Computed values

Formula & Symmetry & System & Functional & Remark & Result \\
\hline
TiTa3O6 & R-3 & Cl substituting for O (4-fold site), 1 in 24 & DD-PBE0 & doubtful: a hybrid seldom loses a moment, so this one has probably kept a false state from its start & theoretical widest band gap in the vicinity of the Fermi level 0.696 eV; theoretical energy gap between occupied and unoccupied states 0.000 eV; net spin magnetic moment per cell 0.000 μB; largest single-site spin moment (m_max) 0.126 μB \\
AuInTe2 & Pbcn & neutral Te vacancy, 32-atom cell & HSE06+D3(BJ) & - & theoretical widest band gap in the vicinity of the Fermi level 0.776 eV; theoretical energy gap between occupied and unoccupied states 0.776 eV \\
ordered In₀.₄Ga₀.₂Al₀.₄Sb (100) surface & I4̄m2 & 6.7 Å thick film & r²SCAN & - & E_vac − E_VBM 4.9 eV \\
YRhPO (100) surface & P4/nmm & 3.9 Å thick film & LDA & doubtful & N(E) within ~0.2 eV of EF 0.872 states/eV per atom \\
Li2ZnCdAs2 & P-4m2 & - & HSE06 & - & V/N 19 Å3/atom \\
Sc4AsTe4 & C2/m & neutral Sc vacancy (next to 2 As and 4 Te), 27-atom cell & r²SCAN & - & N(E) within ~0.4 eV of EF 0.099 states/eV per atom \\
GaBAs₂ & P3m1 & neutral As monovacancy (next to 1 B and 3 Ga), 36-atom simulation cell & LDA & - & theoretical energy gap between occupied and unoccupied states 0.000 eV \\
Y2FeAl5Ga & I4mm & - & PBEsol & doubtful & magnetization M 0.1 μB per atom \\
YScTa2O8 & C2 & P substituting for O (site 4 of 4), 1 in 16 & AM05 & doubtful: it includes the strain energy of another functional's geometry & substitution energy E_sub 7.3 eV \\
Mo₁₀Si₅P & C2 & neutral Si monovacancy (next to 10 Mo), 32 atoms per supercell, pure elements as reference & r2SCAN+D3(BJ)-ATM & - & energy of formation 3.0 eV \\
Sr2ZnPBi & P21/m & - & PBEsol & doubtful: the gap is so narrow that the bands may be inverted & average electron effective mass 0.52 m_e \\
AgZnInSe₃ & Cm & Tl on the In site, substitution level 1/6 & LDA & doubtful: it includes the strain energy of another functional's geometry & substitution energy E_sub 0.9 eV \\
KCuS & P6₃/mmc & neutral Cu monovacancy, 24-atom simulation cell & r2SCAN+D4 & doubtful & net spin magnetic moment per cell 0.250 μB; largest single-site spin moment (m_max) 0.044 μB \\
TaRuRhGe (100) surface & I4̄m2 & 6.0 Å thick film & r2SCAN+D3(BJ) & - & N(E) within ~0.2 eV of EF 0.778 states/eV per atom \\
TaWMo₂ (110) surface & P4/mmm & 6.7 Å thick film & EAM (force field) & - & surface energy γ 2.3 J/m^2 \\
Fe₆Mn₂Co & R3̄ & - & MEAM (force field) & - & G_VRH 77.37 GPa; E_VRH 200.6 GPa; ω_max(Γ) of the simulation cell 285.4 cm⁻¹; excess enthalpy over a mechanical mixture of P3̄m1 Fe₂Co and P3̄m1 Fe₂Mn -18.94 meV atom⁻¹; Poisson's ratio (Voigt–Reuss–Hill average) 0.296; polycrystalline longitudinal sound velocity 5.816 km s⁻¹ \\